PBEsol gives barium yttrium tantalate (space group C2/m, no. 12) a volume of 15 Å³/atom.
MACE-MPA-0 (machine-learned potential) gives Sc4TiO8 (space group C2/m, no. 12) a volume of 13 Å³/atom.